- Au₂BaSiSe₄ [#23]: r2SCAN+rVV10 elastic stiffness constant C11 82.9 GPa, elastic stiffness constant C12 35.5 GPa, elastic stiffness constant C13 20.9 GPa, elastic stiffness constant C22 37.0 GPa, elastic stiffness constant C23 25.8 GPa, elastic stiffness constant C33 46.5 GPa
- AgScS2 [C2/m]: r²SCAN elastic stiffness constant C46 0.6 GPa